polar orthorhombic (Pca21) ZrO2 with Mg on 6.25% of the cation sites and Mo on 6.25% of the cation sites, stress-free, one quasi-random Zr28Mg2Mo2O64 cell, uniform polarization reversal with the polar and spacer layers swapping roles by r2SCAN+rVV10 => average anion displacement relative to the cations 0.548 Å, path-averaged dynamical charge of the anion -2.00 e
polar orthorhombic (Pca21) Hf0.25Zr0.75O2 with Mg on 3.12% of the cation sites and compensating vacancies on 1.56% of the O sites, stress-free, one quasi-random Zr24Hf7MgO63 cell, uniform polarization reversal with oxygen crossing the cation planes, through Pbcm by r2SCAN+rVV10 => average anion displacement relative to the cations 0.704 Å, path-averaged dynamical charge of the anion -2.00 e
Al- and Nb-codoped o-HfO2 (Pca2₁), Al at 6.25% and Nb at 6.25% of the cation sublattice, (001) epitaxial film, biaxial strain of -2%, alloy modelled by one Hf28Al2Nb2O64 SQS, spatially uniform switching via a tetragonal structure by r2SCAN+rVV10 (remark: the tetragonal structure is distorted) => average anion displacement relative to the cations 0.559 Å, path-averaged dynamical charge of the anion -2.04 e
Sc- and V-codoped o-Hf0.5Zr0.5O2 (Pca2₁), Sc at 9.38% and V at 9.38% of the cation sublattice, zero stress, single Hf13Zr13Sc3V3O64 SQS, homogeneous polarization switching via the tetragonal phase by r2SCAN+rVV10 => average anion displacement relative to the cations 0.461 Å, path-averaged dynamical charge of the anion -1.99 e
Zn-Hf co-doped wurtzite GaN with 16.7% Zn and 16.7% Hf on the cation sites, (0001) film, +2% biaxial strain, Ga32Zn8Hf8N48 SQS cell, homogeneous polarization switching via the h-BN-like structure by r2SCAN+rVV10 => average anion displacement relative to the cations 1.135 Å, path-averaged dynamical charge of the anion -3.06 e
Sc- and V-codoped o-HfO2 (Pca2₁), Sc at 9.38% and V at 9.38% of the cation sublattice, zero pressure, single Hf26Sc3V3O64 SQS realization, uniform (no nucleation or domain walls) switching via Pbcm with through-plane O displacement past the cations by r2SCAN+rVV10 => average anion displacement relative to the cations 0.782 Å, path-averaged dynamical charge of the anion -2.02 e
Zn-Hf co-doped wurtzite AlN with 8.33% Zn and 8.33% Hf on the cation sites, (0001) film, -2% biaxial strain, Al40Zn4Hf4N48 SQS cell, homogeneous polarization switching via the h-BN-like structure by r2SCAN+rVV10 => average anion displacement relative to the cations 1.231 Å, path-averaged dynamical charge of the anion -2.92 e
Y- and W-codoped o-ZrO2 (Pca2₁), Y at 6.25% and W at 3.12% of the cation sublattice, unstressed, a single quasi-random Zr29Y2WO64 supercell, uniform P reversal in which polar and spacer layers trade places by r2SCAN+rVV10 => average anion displacement relative to the cations 0.570 Å, path-averaged dynamical charge of the anion -1.97 e
vacancy-compensated Sr-doped Pca2₁ ZrO2, Sr on 6.25% of cation sites and vacancies on 3.12% of O sites, (001) epitaxial film, biaxial strain of -2%, alloy modelled by one Zr30Sr2O62 SQS, spatially uniform switching by oxygen transit through the metal planes, via Pbcm by r2SCAN+rVV10 => average anion displacement relative to the cations 0.670 Å, path-averaged dynamical charge of the anion -1.94 e
Zn-Zr co-doped wurtzite AlN with 16.7% Zn and 16.7% Zr on the cation sites, (0001) film, -2% biaxial strain, Al32Zn8Zr8N48 SQS cell, homogeneous polarization switching via the h-BN-like structure by r2SCAN+rVV10 => average anion displacement relative to the cations 1.242 Å, path-averaged dynamical charge of the anion -2.91 e